First-principles data

| Compound | Symmetry | Case | Functional | Remark | Surface energy [J m-2] |
|---|---|---|---|---|---|
| In3PdSn4 | I4/mmm, #139 | (111) slab | r²SCAN+rVV10 | perhaps lowered by a distortion | 0.3 |
| O4SiZn2-III | Pnma, #62 | (011) slab | DFT (r2SCAN) | - | 0.9 |